monoclinic Bi2P4O13 (C2/c) | r²SCAN | energy separation between the two highest valence bands 0.00 eV
trigonal NdPmO2S (P3m1) | r²SCAN | energy separation between the two highest valence bands 0.00 eV
monoclinic CsCaTaS4 (P2_1/m) | r²SCAN+rVV10 | energy separation between the two highest valence bands 0.06 eV
Cs4GaCl5 (I4) | r²SCAN+rVV10 | energy separation between the two highest valence bands 1.25 eV
rhombohedral NaLuPo2 (R-3m) | r²SCAN+rVV10 | energy separation between the two highest valence bands 0.00 eV
triclinic C4H10CaN8O6 (P-1) | r²SCAN+rVV10 | energy separation between the two highest valence bands 0.20 eV
tetragonal Ag5InF8 (I-4) | r²SCAN | energy separation between the two highest valence bands 0.40 eV
Y6CrO12 (R-3) | r²SCAN | energy separation between the two highest valence bands 0.00 eV
rhombohedral PtSi64 (R-3m) | r²SCAN | energy separation between the two highest valence bands 0.00 eV
tetragonal thallium tetracyanoborate (I4_1/a) | r²SCAN | energy separation between the two highest valence bands 0.00 eV
trigonal Ba3Al2ThO8 (P-3m1) | r²SCAN | energy separation between the two highest valence bands 0.00 eV
trigonal CsPtAtO6 (P312) | r²SCAN | energy separation between the two highest valence bands 0.04 eV
monoclinic P4N4F8 (P2_1/c) | r²SCAN+rVV10 | energy separation between the two highest valence bands 0.00 eV
orthorhombic KSb(NO3)F3 (Pbca) | r²SCAN | energy separation between the two highest valence bands 0.00 eV
LiBaAlP2 (C2/m) | r²SCAN | energy separation between the two highest valence bands 0.03 eV
Cs2AgMg2F7 (I4/mmm) | r²SCAN | energy separation between the two highest valence bands 0.00 eV